Task: estimate the DFT-r2SCAN result for cubic HfNiSb (F-43m, No. 216).
Answer: average volume of hafnium atoms by Bader partitioning 15.1 Å^3, average volume of nickel atoms by Bader partitioning 15.2 Å^3 and average volume of antimony atoms by Bader partitioning 25.8 Å^3

Task: estimate the DFT-r2SCAN result for Ni2In-type CaH2 (P63/mmc).
Answer: electron density-of-states effective mass 1.3 m_e, Nc at 300 K 3.9e+19 cm⁻³, CB1–CB2 separation 0.00 eV, effective hole mass 0.27 m_e, effective hole mass for density of states calculations 0.49 m_e and effective density of states in the valence band at 300 K 8.5e+18 cm⁻³

Q: What does DFT-r2SCAN give for LaRh2GaSb (P4/nmm)?
A: The mean net atomic charge of La from Bader analysis is 1.58 e, the mean net atomic charge of Rh from Bader analysis is -0.87 e, the mean net atomic charge of Ga from Bader analysis is 0.19 e and the mean net atomic charge of Sb from Bader analysis is -0.03 e.

Task: estimate the DFT-r2SCAN result for monoclinic Bi3O6Sc (P21/c, No. 14).
Answer: compression modulus 127 GPa

Q: What does DFT-r2SCAN give for V3Zn2 (I4/mmm)?
A: The atomic volume is 13.7 Å³/atom.

Task: estimate the r2SCAN+rVV10 result for triclinic Ga2MgSe3Te (P1, No. 1).
Answer: electron density-of-states effective mass 0.22 m_e, Nc at 300 K 2.5e+18 cm⁻³, CB1–CB2 separation 0.62 eV, effective hole mass 0.79 m_e, effective hole mass for density of states calculations 1.8 m_e and effective density of states in the valence band at 300 K 6.1e+19 cm⁻³

Q: What does DFT-r2SCAN give for tetragonal Al4Au3Ba2Mg (P-4m2, No. 115)?
A: The average volume of barium atoms by Bader partitioning is 26.0 Å^3, the average volume of magnesium atoms by Bader partitioning is 8.4 Å^3, the average volume of gold atoms by Bader partitioning is 35.9 Å^3 and the average volume of aluminum atoms by Bader partitioning is 16.5 Å^3.

Task: estimate the DFT-r2SCAN result for tetragonal Cu3GePd4 (I4/mmm, No. 139) (remark: elastically unstable).
Answer: elastic constant C11 283 GPa, elastic constant C12 85.3 GPa, elastic constant C13 152 GPa, elastic constant C33 229 GPa, elastic constant C44 78.9 GPa and elastic constant C66 -5.6 GPa

Q: What does DFT-r2SCAN give for rhombohedral NiPd2Sc4Zn (R-3m, No. 166)?
A: The ε″ (interband, 0.5 eV) is 53, the ε″ (interband, 0.75 eV) is 22, the ε″ (interband, 1 eV) is 13, the ε″ (interband, 1.25 eV) is 8.7, the ε″ (interband, 1.5 eV) is 6.6 and the ε″ (interband, 2 eV) is 7.2.

Q: What does r2SCAN+rVV10 give for monoclinic Na3PaTe6V2 (C2/m, No. 12)?
A: The heat of formation is -0.97 eV atom⁻¹.

Task: estimate the DFT-r2SCAN result for monoclinic AsRhZr2 (P21/m, No. 11).
Answer: average volume of zirconium atoms by Bader partitioning 14.6 Å^3, average volume of rhodium atoms by Bader partitioning 23.3 Å^3 and average volume of arsenic atoms by Bader partitioning 22.9 Å^3

Task: estimate the r2SCAN+rVV10 result for orthorhombic BrF (P212121, No. 19).
Answer: electron density-of-states effective mass 5.5 m_e, Nc at 300 K 3.2e+20 cm⁻³, CB1–CB2 separation 0.00 eV, effective hole mass 6.2 m_e, effective hole mass for density of states calculations 8.0 m_e and effective density of states in the valence band at 300 K 5.7e+20 cm⁻³

Task: estimate the r2SCAN+rVV10 result for orthorhombic CdSbTl (Pnma, No. 62).
Answer: small-sphere absorption in water over the 400–700 nm range 7.9 μm²/μm³ and small-sphere absorption in water over the 700–1350 nm range 2.6 μm²/μm³

Task: estimate the DFT-r2SCAN result for orthorhombic BPd3 (Imm2, No. 44).
Answer: mean net atomic charge of Pd from Bader analysis -0.11 e and mean net atomic charge of B from Bader analysis 0.34 e

Q: What does DFT-r2SCAN give for tetragonal InSc2Zn (P4/mmm, No. 123)?
A: The Sc 3d partial density of states at the Fermi level per eV per Sc atom is 1.20, the Zn 3d partial density of states at the Fermi level per eV per Zn atom is 0.022, the In 5s partial density of states at the Fermi level per eV per In atom is 0.016 and the In 5p partial density of states at the Fermi level per eV per In atom is 0.19.

Q: What does DFT-HSE06 give for monoclinic HfTe3 (P21/m, No. 11)?
A: The calculated SOC-corrected band gap is 0.00 eV.

Task: estimate the DFT-r2SCAN result for tetragonal Pt2RhSb (P4/mmm, No. 123).
Answer: ρλ along the worst axis 20.9 ×10⁻¹⁶ Ω m²

Q: What does r2SCAN+U give for Np2NCl3 (C2/m)?
A: The electric field gradient Vzz at N is 1.92 ×10²¹ V/m², the asymmetry parameter η of the N EFG tensor is 0.18, the N NQCC (absolute value) is 0.951 MHz and the highest-frequency N NQR line is 0.756 MHz.

Task: estimate the r2SCAN+rVV10 result for triclinic C4H8AgBF4S2 (P-1, No. 2).
Answer: effective mass mn* for electrons 5° away from the a axis 1.4 m_e, effective mass of electrons (11° from the normal to the a–c plane) 6.0 m_e and effective electron mass at 14° to the c direction 18 m_e

Task: estimate the DFT-r2SCAN result for monoclinic C4Hf5O (C2/m, No. 12).
Answer: atomic volume 12.4 Å³/atom

Q: What does r2SCAN+rVV10 give for monoclinic Cl6PuSc2 (C2/m, No. 12)?
A: The effective hole mass for density of states calculations is 2.6 m_e, the effective density of states in the valence band at 300 K is 1.1e+20 cm⁻³ and the spacing between the uppermost valence band and the next one of like spin is 0.18 eV.

Task: estimate the r2SCAN+U result for NdCrO4 (I41/amd).
Answer: Néel temperature excluding 4f moments 25 K, mean-field ordering temperature excluding 4f moments 35 K, θCW without 4f moments -45 K, magnon bandwidth 18 meV and spin-wave velocity along the fastest direction 8.1 km/s

Task: estimate the DFT-r2SCAN result for Ca2Ni3PdSn4 (P-4m2).
Answer: ħω_p (intraband, unscreened) 4.79 eV, smallest principal value of unscreened ħω_p 3.74 eV, lowest plasmon energy ħω_pl 13.68 eV, LSPR quality factor −ε′/ε″ (λ = 633 nm) 0.70, absorptance averaged over the solar spectrum in the opaque limit 36 % and visible light transmittance of a 10 nm film 41 %

Task: estimate the r2SCAN+rVV10 result for monoclinic NbTe6V2 (C2/m, No. 12).
Answer: net spin moment 0.00 μB per atom